Computed values

1. amorphous Al2O3 with 7.2 F/nm², ligand transfer F* + SiBr4 → Br* + SiFBr3, which hands Br to a top Al atom (originally bonded to 2 O and 2 F), surface unit cell of 1.11 nm²: r²SCAN+rVV10 (remark: one patch of a glass that a learned potential made; the surface is metastable, as it has a lower form) ΔE_ZPE for the barrier measured from the adsorbed state -0.01 eV, zero-point energy correction to the transition-state energy, relative to the separated reactants 0.00 eV, zero-point energy change upon adsorption prior to reaction 0.01 eV, ΔZPE of reaction (separated reactants → separated products) 0.01 eV
2. LiF(100) surface, ligand transfer F* + TaCl5 → Cl* + TaFCl4, which hands Cl to a top Li atom (originally bonded to 5 F), surface unit cell of 1.18 nm²: r²SCAN+rVV10 (remark: the saddle may be that of another motion) ΔE_ZPE for the barrier measured from the adsorbed state 0.01 eV, zero-point energy correction to the transition-state energy, relative to the separated reactants 0.00 eV
3. otherwise clean AlAs(001)-c(4×4)β, reaction C2H5* → H* + C2H4(g) (β-hydride elimination; the group's β H atom goes to the As atom that bore the alkyl) at the two atoms of one dimer (As-C2H5 and bare As), central dimer of the block, 1.28 nm² surface cell: r²SCAN+rVV10 (remark: other bonds change too; the surface rearranged as it relaxed) ZPE correction to the activation barrier, measured from the start of the path -0.23 eV, ΔZPE of reaction (to separated products) -0.19 eV
4. β-Si3N4(0001) with 6.0 NH2 and 6.0 NH per nm², reaction N-H* + SiMe(OMe)3 → N-SiMe(OMe)2* + MeOH (first ligand exchange), 1.50 nm² cell: r²SCAN+rVV10 ZPE contribution to E_a (from the adsorbed state) -0.09 eV, zero-point energy correction to the transition-state energy relative to the separated reactants -0.08 eV, ZPE(adsorbed pre-reaction complex) − ZPE(separated reactants) 0.01 eV, ΔZPE (separated reactants → separated products) -0.05 eV